We ran r2SCAN meta-GGA on Ag2AlSbS4 in P1 and found that its powder SHG coefficient is 35.4 pm/V, its d_max for E(2ω) ∥ E(ω) is 68.6 pm/V and its Miller coefficient is 0.132 pm/V.
We ran r2SCAN meta-GGA on calcium zinc oxysulfide (CaZnOS) in P63mc and found that its powder SHG coefficient is 2.61 pm/V, its d_max for E(2ω) ∥ E(ω) is 5.15 pm/V and its Miller coefficient is 0.064 pm/V.
When CaMgNiH4 in P213 is calculated with r2SCAN meta-GGA, the powder SHG coefficient is 17.2 pm/V, the d_max for E(2ω) ∥ E(ω) is 23.6 pm/V, the refractive index is 2.546 and the Miller coefficient is 0.105 pm/V.
We ran r2SCAN meta-GGA on Ca2Ga2O5 in Ima2 and found that its powder SHG coefficient is 0.90 pm/V, its d_max for E(2ω) ∥ E(ω) is 1.27 pm/V and its Miller coefficient is 0.050 pm/V.
We ran r2SCAN meta-GGA on Ti2Ru3Sb2 in R3m and found that its powder SHG coefficient is 64.3 pm/V, its d_max for E(2ω) ∥ E(ω) is 92.5 pm/V and its Miller coefficient is 0.005 pm/V.
We ran r2SCAN meta-GGA on RhTaO4 in I41md and found that its powder SHG coefficient is 43.0 pm/V, its d_max for E(2ω) ∥ E(ω) is 51.5 pm/V and its Miller coefficient is 0.151 pm/V.
We ran r2SCAN meta-GGA on RbZnBe3F9 in P-6c2 and found that its powder SHG coefficient is 0.05 pm/V, its d_max for E(2ω) ∥ E(ω) is 0.07 pm/V and its Miller coefficient is 0.068 pm/V.
We ran r2SCAN meta-GGA on calcium monophosphide (CaP) in P-62m and found that its powder SHG coefficient is 2.29 pm/V, its d_max for E(2ω) ∥ E(ω) is 3.31 pm/V and its Miller coefficient is 0.009 pm/V.
When AgMgGaSe3 in Cm is calculated with r2SCAN meta-GGA, the powder SHG coefficient is 24.5 pm/V, the d_max for E(2ω) ∥ E(ω) is 44.4 pm/V and the Miller coefficient is 0.164 pm/V.
We ran r2SCAN meta-GGA on PtGeS in Pca21 and found that its powder SHG coefficient is 27.8 pm/V, its d_max for E(2ω) ∥ E(ω) is 60.1 pm/V and its Miller coefficient is 0.009 pm/V.
When Ag5BiF8 in I-4 is calculated with r2SCAN meta-GGA, the powder SHG coefficient is 0.97 pm/V, the d_max for E(2ω) ∥ E(ω) is 1.33 pm/V and the Miller coefficient is 0.043 pm/V.
When Na4MgGe2Se6 in C2 is calculated with r2SCAN meta-GGA, the powder SHG coefficient is 4.89 pm/V, the d_max for E(2ω) ∥ E(ω) is 11.8 pm/V and the Miller coefficient is 0.072 pm/V.
We ran r2SCAN meta-GGA on AlSbO4 in I41md and found that its powder SHG coefficient is 0.32 pm/V, its d_max for E(2ω) ∥ E(ω) is 0.76 pm/V and its Miller coefficient is 0.017 pm/V.
When In3AsS3 in Cm is calculated with r2SCAN meta-GGA, the powder SHG coefficient is 26.7 pm/V, the d_max for E(2ω) ∥ E(ω) is 42.8 pm/V and the Miller coefficient is 0.149 pm/V.
When Ga2SiTe in I-42d is calculated with r2SCAN meta-GGA, the powder SHG coefficient is 123 pm/V, the d_max for E(2ω) ∥ E(ω) is 168 pm/V and the Miller coefficient is 0.087 pm/V.
When AgZn2GaSe4 in I-42m is calculated with r2SCAN meta-GGA, the powder SHG coefficient is 29.2 pm/V, the d_max for E(2ω) ∥ E(ω) is 39.9 pm/V and the Miller coefficient is 0.131 pm/V.
When AgMgPO4 in I-4 is calculated with r2SCAN meta-GGA, the powder SHG coefficient is 0.79 pm/V, the d_max for E(2ω) ∥ E(ω) is 1.08 pm/V and the Miller coefficient is 0.181 pm/V.
We ran r2SCAN meta-GGA on LaCoTeO6 in P312 and found that its powder SHG coefficient is 2.79 pm/V, its d_max for E(2ω) ∥ E(ω) is 4.04 pm/V and its Miller coefficient is 0.068 pm/V.
We ran r2SCAN meta-GGA on BaSi7N10 in Pc and found that its powder SHG coefficient is 0.85 pm/V, its d_max for E(2ω) ∥ E(ω) is 1.80 pm/V and its Miller coefficient is 0.029 pm/V.
We ran r2SCAN meta-GGA on stannite CuZn2InSe4 and found that its powder SHG coefficient is 23.5 pm/V, its d_max for E(2ω) ∥ E(ω) is 32.1 pm/V and its Miller coefficient is 0.065 pm/V.
When CdBeSe2 in Pmc21 is calculated with r2SCAN meta-GGA, the powder SHG coefficient is 9.87 pm/V, the d_max for E(2ω) ∥ E(ω) is 20.3 pm/V and the Miller coefficient is 0.075 pm/V.
We ran r2SCAN meta-GGA on ordered Hg0.5Zn0.5S in P-4m2 and found that its powder SHG coefficient is 32.6 pm/V, its d_max for E(2ω) ∥ E(ω) is 44.5 pm/V and its Miller coefficient is 0.144 pm/V.
When SrLaCoO4 in I4mm is calculated with r2SCAN meta-GGA, the powder SHG coefficient is 22.1 pm/V, the d_max for E(2ω) ∥ E(ω) is 27.7 pm/V and the Miller coefficient is 0.165 pm/V.
When CoSi3P3 in P21 is calculated with r2SCAN meta-GGA, the powder SHG coefficient is 28.7 pm/V, the d_max for E(2ω) ∥ E(ω) is 52.3 pm/V and the Miller coefficient is 0.008 pm/V.
When Ag3VS4 in P-43m is calculated with r2SCAN meta-GGA, the powder SHG coefficient is 1.91 pm/V, the d_max for E(2ω) ∥ E(ω) is 2.61 pm/V, the refractive index is 2.34 and the Miller coefficient is 0.021 pm/V.
We ran r2SCAN meta-GGA on SrGaO(BO3) in Pbam and found that its powder SHG coefficient is 0.00 pm/V and its d_max for E(2ω) ∥ E(ω) is 0.00 pm/V.
We ran r2SCAN meta-GGA on scandium niobate (ScNbO4) in Pnc2 and found that its powder SHG coefficient is 3.62 pm/V, its d_max for E(2ω) ∥ E(ω) is 4.97 pm/V and its Miller coefficient is 0.057 pm/V.
We ran r2SCAN meta-GGA on potassium strontium carbonate fluoride (KSr(CO3)F) in P-6m2 and found that its powder SHG coefficient is 1.34 pm/V, its d_max for E(2ω) ∥ E(ω) is 1.95 pm/V and its Miller coefficient is 0.689 pm/V.
When ordered Mg0.5Zn0.5Te in R3m is calculated with r2SCAN meta-GGA, the powder SHG coefficient is 24.5 pm/V, the d_max for E(2ω) ∥ E(ω) is 35.4 pm/V and the Miller coefficient is 0.162 pm/V.
We ran r2SCAN meta-GGA on CdZnTe2 in I-42d and found that its powder SHG coefficient is 51.9 pm/V, its d_max for E(2ω) ∥ E(ω) is 71.0 pm/V and its Miller coefficient is 0.172 pm/V.
We ran r2SCAN meta-GGA on C9H6N12S4Zn4 in R3m and found that its powder SHG coefficient is 1.35 pm/V, its d_max for E(2ω) ∥ E(ω) is 1.90 pm/V and its Miller coefficient is 0.128 pm/V.
We ran r2SCAN meta-GGA on ordered Mg0.25Zn0.75Se in I-42m and found that its powder SHG coefficient is 13.3 pm/V, its d_max for E(2ω) ∥ E(ω) is 18.2 pm/V and its Miller coefficient is 0.124 pm/V.